Calculated properties

## amorphous Al2O3 surface with OH at an areal density of 7.2 nm⁻², C atom (bonded to 3 H and Al; one of 3 alike) of intact adsorbed AlMe3, surface coverage 0.90 nm⁻²
PBEsol ΔSCF on r²SCAN+rVV10 geometries results
remark: its lab check passed, but had no case like this; one small patch, and a learned potential made the glass; the surface is metastable, as it has a lower form; at best metastable, as a reacted form is lower; a bond of the surface opens
core-level C 1s binding energy (from the vacuum level of the adsorbate-free surface, calibrated to one measured line): 287.93 eV

## the gas-phase reaction AlMe2(O2CH) → AlMe2 + O2CH
a collision-limit estimate on ωB97M-V//PBE0-D3(BJ) results
remark: not checked against measurements
log10 of an upper bound on the high-pressure rate constant in s⁻¹ (200 °C): -46.1
log10 of an upper bound on the high-pressure rate constant in s⁻¹ (300 °C): -34.6
log10 of an upper bound on the high-pressure rate constant in s⁻¹ (400 °C): -26.6

## bulk CuCl2 in C2/m, etch reaction CuCl2(s) + HBr(g) → CuClBr(g) + HCl(g)
r²SCAN+rVV10 results
overall reaction energy per atom removed: 1.80 eV

## isolated neutral Mn–Fe atom pair, lowest electronic state found, head-on collision, vs. center-of-mass energy
scalar-relativistic MP2 results
remark: not checked against measurements; far from CCSD(T), as second order isn't enough
distance of closest approach (at 10 eV): 1.198 Å
distance of closest approach (at 30 eV): 1.072 Å

## gas-phase dissociation isoprene → CH3CCH2 + C2H3, parent molecule: 2-methyl-1,3-butadiene
ωB97M-V//ωB97X-D3(BJ) results
remark: not checked against measurements
bond dissociation energy at 0 K: 4.78 eV

## (101) surface of α-cristobalite SiO2 with 4.9 Q³ silanols/nm², band of the Si-O stretch of OH bonded to Si (mixed with the bend of CH bonded to two C and Hf; motion of the slab's own bonds; the lower in wavenumber of 2 such; 2 modes per cell) at the reacting site after the step O-H* + HfCp(NMe2)3 → O-Hf(C5H5)(NMe2)2* + HNMe2, supercell cross-section 1.6 nm²
GGA-PBEsol results
remark: such values missed their lab check in r2SCAN+rVV10; the product may have lower forms
harmonic wavenumber (intensity-weighted mean): 897 cm-1

## gaseous GeCl2(NMe2)2⁺, doublet, cation of: dichlorobis(dimethylamino)germane
ωB97X-D3(BJ) results
Hirshfeld charge on the Ge atom: 0.53 e
Hirshfeld charge on each Cl atom: -0.05 e
least positive Hirshfeld charge on one dimethylamido ligand: 0.06 e
most positive Hirshfeld charge on one dimethylamido ligand: 0.51 e
Hirshfeld spin population on the Ge atom: 0.03
Hirshfeld spin population on each Cl atom: 0.01

## reaction Ti(CH3)2Cp2(g) + 2 SiH4(g) → TiSi2(s) + 6 C2H4(g)
ωB97M(2) with measured sublimation enthalpies and rev-vdW-DF2's formation energy of the solid results
remark: the same calculation in ωB97M-V missed its lab check
reaction enthalpy at 298 K: 0.68 eV

## the gas-phase dissociative ionization e⁻ + FeI2(CO)3 → FeI(CO)3⁺ + I + 2 e⁻
B2GP-PLYP-D3(BJ)//ωB97X-D3(BJ) results
remark: not checked against measurements; a ground state's spin is unsure
thermochemical threshold energy at 0 K: 9.39 eV

## zircon-type hafnium(IV) silicate, nitrogen substituting for oxygen next to the oxygen vacancy, charge +2, spin 1/2, about Cs symmetry, nucleus: O with 1 Si at 1.63 Å and 2 Hf at 2.14 to 2.19 Å, 2.95 Å from the atom with the most spin, mean of 2 alike
HSE results
principal ¹⁷O hyperfine value (smallest in size): -0.21 MHz
principal ¹⁷O hyperfine value (middle in size): -0.29 MHz
principal ¹⁷O hyperfine value (largest in size): -3.76 MHz
core-polarization part of the isotropic ¹⁷O hyperfine coupling: 0.69 MHz

## argutite (germanium(IV) oxide), phosphorus substituting for germanium, charge state +1, free-carrier scattering neglected, defect concentration 1 × 10²⁰ cm⁻³
HSE06 (partly with r²SCAN force constants) + T-matrix and Boltzmann transport results
remark: the same calculation in r2SCAN missed its lab check on dopants that give free carriers; the defect's scattering is probably a little low
lattice thermal conductivity at 300 K (perpendicular to c): 38.5 W/(m K)
lattice thermal conductivity at 300 K (along c): 61.8 W/(m K)

## SiH2I* ⟶ SiH2* + I* at the Ni-terminated (100) facet of δ-phase Ni2Si (lattice constants b < a < c)
rev-vdW-DF2 results
remark: this method missed its lab check; a pose with a barely broken bond is lower
activation barrier from the adsorbed reactant: 0.41 eV

## the gas-phase dissociative ionization e⁻ + ZnMe(OCH2CF3) → ZnMe + OCH2CF3⁺ (rearranged) + 2 e⁻
ωB97M-V//ωB97X-D3(BJ) results
remark: not checked against measurements
thermochemical threshold energy at 0 K: 11.78 eV

## OH(a) → H(a) + O(a) dissociation step on the Al/Ir-terminated IrAl(110) facet
optB88-vdW//rev-vdW-DF2 results
remark: the same calculation in rev-vdW-DF2 missed its lab check
activation barrier from the adsorbed reactant: 0.86 eV

## bare Cu(111), reaction MoCl5 → MoCl4* + Cl* at a full inhibitor layer of butanethiol (bound by BuSH → C4H9S* + ½ H2; 6.1 per nm²), less one molecule per cell,, 1.48 nm² cell, gas at 10 Pa
transition-state theory on r²SCAN+rVV10 results
remark: not checked against measurements; each molecule is taken to wait as the bound ion; from a constrained structure, not a true saddle; includes a rearrangement of the surface; the adsorbed precursor is ionized, so this holds only at about one per cell; the inhibitors move aside, over an unknown barrier; the top may be a constrained point on the way into the layer; with estimated vibrations
log10 of the prefactor of the reaction from the adsorbed state in s⁻¹ (400 °C): 12.2
log10 of the rate constant of the reaction from the adsorbed state in s⁻¹ (400 °C): 8.5

## aqueous cleavage of the Ga-O bond of Ga(OH)2(H2O)-OZn(OH)(H2O)2 (a cluster model of an oxide of In, Ga, Zn or Sn, such as IGZO or ITO) by F⁻, pathway with the entering group first bound to the metal, at 1 M etchant with 3 more explicit waters
PBE0-D3(BJ)/SMD//B3LYP-D4 results
remark: this method missed its lab check; the change with temperature is unreliable; the metal has fewer neighbors than in many solids, so may react far more easily than its film; the metal may hold too few waters; ωB97M-V's barriers on metals are below measured ones; forms with a further bridge, which can be much lower, were left out
log10 of the Eyring rate per bond in s⁻¹ (80 °C, 1 mol/L of etchant): 6.9

## aqueous-phase reaction between OH⁻ and SiH3–OSiH3 (hydrogen silsesquioxane cluster model) that breaks the Si–O bond, 1 M etchant, 3 more waters treated explicitly, associative channel
PBE0-D3(BJ)/SMD//B3LYP-D4 results
remark: this method missed its lab check; the change with temperature is unreliable; rough, as its top isn't a saddle
log10 of the Eyring rate per bond in s⁻¹ (80 °C, 1 mol/L of etchant): 6.1

## vacant O site near the boundary between non-crystalline Al2O3 and non-crystalline InGa3Zn2O8, 1.7 Å into the amorphous InGa3Zn2O8 from interface 2, total charge 0, reaction: the O vacancy + H2 → 2 H on its cations
r²SCAN+rVV10 results
remark: one path at one site in one model; not checked against measurements
reaction energy (final less initial state): -0.12 eV

## amorphous InGaZnO4 generated with a cooling rate of 3 K/ps, In atom (bonded to 6 O at 2.06 to 2.30 Å), no defects, quench #5
r²SCAN results
remark: such values missed their lab check, which had only other elements; a learned potential made the glass
quadrupole coupling C_Q of ¹¹⁵In: -169 MHz
field-gradient asymmetry η: 0.77

## gaseous triethylaluminium (AlEt3), C atom (bonded to 3 H and C; one of 3 alike), isolated molecule
r²SCAN on r²SCAN+rVV10 geometries results
Bader charge of C (ground state): -0.02 e
Bader charge of C (with the core hole, counting its charge): -1.09 e

## second intermediate in the aqueous cleavage of the Si-N bond of Si(OH)3-NH2 (a cluster model of silicon nitride) by acid hydrolysis with H3O⁺, 3 further explicit waters, etchant at 1 mol/L, associative path; at this point: adduct
B3LYP-D4/C-PCM results
Si-N distance (bond to the leaving group): 1.984 Å

## Ge2N2Sr3 in P21/m, r2SCAN-relaxed structure, b < a < c
r²SCAN + Boltzmann transport with a constant mean free path results
remark: this method missed its lab check; so anisotropic that a polycrystal's value can lie far from the mean; numerically unsure, as it hardly conducts in one direction
ordinary weak-field Hall coefficient at 295 K (negative if electron-like) (averaged over directions): 2.22 ×10⁻¹⁰ m³/C

## polar Pca2_1 Hf0.5Zr0.5O2(111) slab between the (0001) faces of two ruthenium electrodes shorted together, 6 cation planes thick, ordered alloy, at -2% biaxial strain, hcp Ru strained to fit the film, abrupt single-domain model, polarization counted from cubic fluorite, at the interface that the polarization points away from
r²SCAN+rVV10 results
remark: not checked against measurements
areal density of contacts from the film's O to the electrode's Ru: 11.5 per nm²
shortest length of contacts from the film's O to the electrode's Ru: 2.00 Å
mean length of contacts from the film's O to the electrode's Ru: 2.21 Å
areal density of contacts from the film's Zr to the electrode's Ru: 16.1 per nm²
shortest length of contacts from the film's Zr to the electrode's Ru: 3.00 Å
mean length of contacts from the film's Zr to the electrode's Ru: 3.43 Å

## Y-substituted wurtzite AlN (33.3% cation-site substitution), zero external stress, random alloy modelled by one Al32Y16N48 SQS
r²SCAN+rVV10 results
mean Born effective charge of Al (perpendicular to c): 2.62 e
mean Born effective charge of Al (along c): 2.72 e
mean Born effective charge of Y (perpendicular to c): 3.19 e
mean Born effective charge of Y (along c): 3.35 e
mean Born effective charge of N (perpendicular to c): -2.81 e
mean Born effective charge of N (along c): -2.93 e